First-principles data

Within HSE06 hybrid DFT, the Sn(C)-As(C) associate in cubic diamond (C) (remark: As_C–Sn_C(0) may not be converged) is found to have a pairing energy (isolated defects minus complex) for E_F at the CBM of -2.34 eV and a pairing energy (isolated defects minus complex) for neutral pair from neutral constituents of -2.34 eV.

Within RPA+ on r²SCAN's orbitals, Cu migration by the interstitial mechanism in TiO2 (rutile, charge +1) (remark: this method missed its lab check) is found to have a migration barrier along [0 0 1] of 0.05 eV.